Formula, Space group, Theory, E_form [eV atom⁻¹]
Sr2CuTaO6, C2/m, r2SCAN, -2.6
LiFeRuI6, P312, r2SCAN+U+rVV10, -0.5